r²SCAN with spin-orbit coupling in second variation predicts that orthorhombic CeFe3B2 (space group Cmmm, no. 65) has an orbital contribution μL to the moment of the most magnetic atom in r²SCAN of 0.043 μ_B.

r²SCAN with spin-orbit coupling in second variation gives tetragonal KNi2S2 (space group I4/mmm, no. 139) an orbital contribution μL to the moment of the most magnetic atom in r²SCAN of 0.086 μ_B.

r²SCAN with spin-orbit coupling in second variation gives La2Mn2O3S2 (space group I4/mmm) an orbital contribution μL to the moment of the most magnetic atom in r²SCAN of -0.001 μ_B.

r²SCAN with spin-orbit coupling in second variation gives LaFe9Si4 (space group I4/mcm) an orbital contribution μL to the moment of the most magnetic atom in r²SCAN of 0.053 μ_B.

r²SCAN with spin-orbit coupling in second variation predicts that ilmenite-type MgMnO3 has an orbital contribution μL to the moment of the most magnetic atom in r²SCAN of -0.015 μ_B.

r²SCAN with spin-orbit coupling in second variation predicts that tetragonal Fe3Ni12Ge (space group P4/mmm, no. 123) has an orbital contribution μL to the moment of the most magnetic atom in r²SCAN of 0.043 μ_B.

r²SCAN with spin-orbit coupling in second variation predicts that HfFe3B2 (space group P6/mmm) has an orbital contribution μL to the moment of the most magnetic atom in r²SCAN of 0.050 μ_B.

r²SCAN with spin-orbit coupling in second variation gives tetragonal YMn2Si2 (space group I4/mmm, no. 139) an orbital contribution μL to the moment of the most magnetic atom in r²SCAN of 0.015 μ_B.

r²SCAN with spin-orbit coupling in second variation predicts that trigonal Fe3Al2Ge (space group P-3m1, no. 164) has an orbital contribution μL to the moment of the most magnetic atom in r²SCAN of 0.063 μ_B.

r²SCAN with spin-orbit coupling in second variation predicts that tetragonal FeAl2B2 (space group P4/mbm, no. 127) has an orbital contribution μL to the moment of the most magnetic atom in r²SCAN of 0.009 μ_B.

r²SCAN with spin-orbit coupling in second variation predicts that tetragonal Fe3Co4Al (space group P4/mmm, no. 123) has an orbital contribution μL to the moment of the most magnetic atom in r²SCAN of 0.043 μ_B.

r²SCAN with spin-orbit coupling in second variation gives orthorhombic Fe5B6 (space group Cmmm, no. 65) an orbital contribution μL to the moment of the most magnetic atom in r²SCAN of 0.018 μ_B.